First-principles data

When RbUAuSe$_{3}$ (1 1 0) (Cmcm, #63) (7.9 Å thick) is calculated with LDA, the density of states within about 0.2 eV of the Fermi energy is 1.373 states/eV per atom, the spin polarisation near the Fermi level is 100 % and the maximum local spin moment is 1.847 Bohr magnetons.
We ran vdW-DF2 on Pt5Se7STe2 (P1) (middle pair) (remark: doubtful: it includes the strain energy of another functional's geometry) and found that its binding energy E$_{b}$ of the defect pair (negative for attraction) is 0.057 eV.
When a $\mathrm{Sr_{K}}$ center (site 1 of 2) in K$_{2}$TlAsCl$_{6}$ (R3, #146) (1 in every 6 substituted) is calculated with PBEsol, the total spin moment m$_{s}$ of the cell is 1 Bohr magnetons and the maximum local spin moment is 0.290 Bohr magnetons.
When a neutral $\mathrm{Va_{Lu}}$ center in LuScZrO$_{5}$ (Cmc2$_{1}$, #36) (relative to the pure elements, supercell of 32 atoms) is calculated with BEEF-vdW (remark: doubtful: it includes the strain energy of another functional's geometry), the defect formation energy is 13.16 eV.
We ran r²SCAN+D3(BJ) on a neutral $\mathrm{F_{i}}$ center in B$_{2}$PSb (R3m, #160) (simulation box of 32 atoms) (remark: doubtful: the moment doesn't fit the electron count, so bands are partly filled on this k-mesh) and found that its total spin moment m$_{s}$ of the cell is 0.778 Bohr magnetons and its maximum local spin moment is 0.073 Bohr magnetons.
When Cu$_{6}$Al (11$\bar{2}$0) (R$\bar{3}$m, #166) (3.9 Å thick) is calculated with PBEsol, the γ$_{surf}$ is 1.75 J/m².
We ran PBEsol on a $\mathrm{Cl_{Br}}$ center (next to 3 Sc and 1 Y) in Y$_{2}$Sc$_{2}$BBr$_{5}$ (C2/m, #12) (1 in every 15 substituted) and found that its density of states within about 0.4 eV of the Fermi energy is 0.397 states/eV per atom.
When La$_{2}$Pt$_{2}$SiGe$_{3}$ (Amm2, #38) is calculated with PBEsol, the polycrystalline longitudinal sound velocity is 4.388 km s⁻¹, the speed of sound (shear waves, polycrystal) is 2.319 km s⁻¹ and the Debye temperature Θ$_{D}$ from the average sound velocity is 282.8 K.
We ran LDA on a $\mathrm{Li_{Zn}}$ center (site 3 of 3) in CdZn$_{5}$Te$_{6}$ (P$\bar{4}$m2, #115) (1 in every 10 substituted) and found that its theoretical max. energy gap near E$_{F}$ is 0.948 eV and its theoretical ε(lowest unoccupied) − ε(highest occupied) is 0.000 eV.
We ran MS-B86bl on Y$_{5}$InSe$_{4}$ (I4/m, #87) (remark: doubtful: it includes the strain energy of another functional's geometry) and found that its formation energy per atom is -1.55 eV atom⁻¹.
We ran GW (G₀W₀@r²SCAN) on N substituting for O in La2OS2 (Ibam) (1 in 6) (remark: doubtful) and found that its theoretical max. energy gap near E$_{F}$ is 0.925 eV.
We ran HSE12 on La$_{3}$BiO (R$\bar{3}$m, #166) and found that its density of states within about 0.4 eV of the Fermi energy is 0.809 states/eV per atom.